Within DFT (PBEsol), monoclinic CaCo₃ZnAl intermetallic in P2/m is found to have an incompressibility of 110 GPa.
Within evGW0@PBEsol, trigonal Mg₂CdO₃ (magnesium cadmium oxide) in P3̄m1 (at 2 GPa) is found to have a calculated bandgap of 4.00 eV.
Within DFT (PBEsol), Ba2CaPbTe4 in P2/m (remark: without LO-TO splitting) is found to have a maximum zone-center phonon frequency (no LO-TO splitting) of 166 cm^-1.
Within DFT-LDA, monoclinic SnBr₂I₂ in C2/c (at 3 GPa) (remark: without LO-TO splitting) is found to have a maximum zone-center phonon frequency (no LO-TO splitting) of 253 cm^-1.
Within r2SCAN meta-GGA, cubic HfGe (hafnium germanide) in Fm3̄m is found to have an a-axis length of 5.417 Å, a ρ of 10.49 g/cm3, an average nearest-neighbor distance ⟨d_NN⟩ of 2.708 Å and a shortest Hf nearest-neighbor distance of 2.708 Å.
Within PET-MAD-S 1.6 (machine-learned potential), TiSi4C5 in I-4 (+3.6% biaxial strain in the (001) plane) is found to have a cell volume per atom of 11.2 Å³/atom.
trigonal InAl₂P₃ (indium aluminum phosphide) in P3m1 was studied in r2SCAN meta-GGA, where its a-axis length equals 3.967 Å, its lattice constant c equals 9.741 Å, its ρ equals 3.273 g/cm3, its average nearest-neighbor distance ⟨d_NN⟩ equals 2.391 Å, its shortest Al nearest-neighbour distance equals 2.351 Å and its distance from Al to its farthest first-shell neighbor equals 2.409 Å.
Within DFT (PBEsol), tetragonal LiCd₂InS₄ (lithium cadmium indium sulfide) in I4̄2m is found to have a m_h* (harmonic average over directions) of 0.454 m_e, a Voigt–Reuss–Hill shear modulus of 16.68 GPa, a modulus of elasticity (Hill average) of 44.87 GPa, a C11 of 59.49 GPa and a C12 of 40.70 GPa.
trigonal ordered Zn₀.₆₂₅Hg₀.₃₇₅S in P3m1 was studied in Stillinger-Weber (force field), where its Voigt–Reuss–Hill shear modulus equals 27.45 GPa, its modulus of elasticity (Hill average) equals 74.45 GPa, its C11 equals 129.6 GPa, its C12 equals 67.12 GPa, its C13 equals 63.55 GPa and its C33 equals 127.0 GPa.
rhombohedral Mg₂Cd₂BeTe₅ (magnesium cadmium beryllium telluride) in R3m was studied in r2SCAN meta-GGA (remark: doubtful), where its average κ_L at 300 K equals 3.279 W/(m K), its lattice thermal conductivity κ_L along c at 300 K equals 2.656 W/(m K) and its direction-averaged lattice contribution to the thermal conductivity at 300 K with every element isotopically pure equals 3.339 W/(m K).
RuCuAl in Cmcm was studied in r2SCAN meta-GGA, where its minimum optical phonon frequency ω_min at the Γ point (imaginary modes negative) equals -34.01 cm^-1.
Within DFT (PBEsol), tetragonal MgGa₂GeN₄ in I4̄ is found to have a C33 of 252.2 GPa, a C44 of 134.5 GPa, a Poisson's ratio from the Hill-averaged bulk and shear moduli of 0.271, a polycrystalline longitudinal sound velocity of 7.529 km/s, a speed of sound (shear waves, polycrystal) of 4.218 km/s and a θ_D from elastic constants of 618.5 K.
Within HSE06+D3(BJ), monoclinic ZrW₂S₆ (zirconium tungsten sulfide) in C2/m is found to have a calculated bandgap of 0.00 eV.
In3Al2P3As2 in R3m (at 1.5 GPa) was studied in r2SCAN meta-GGA (remark: without LO-TO splitting), where its maximum zone-center phonon frequency (no LO-TO splitting) equals 448 cm^-1.
rhombohedral magnesium germanium nitride in R3m (+1% uniaxial strain along [0001], other dimensions held) was studied in r2SCAN meta-GGA (remark: without LO-TO splitting), where its maximum zone-center phonon frequency (no LO-TO splitting) equals 829 cm^-1.
HfCo2Ga in Fm-3m (-3% uniaxial strain along [111]) was studied in MACE-MPA-0 (machine-learned potential), where its minimum optical phonon frequency ω_min at the Γ point (imaginary modes negative) equals 187.8 cm^-1.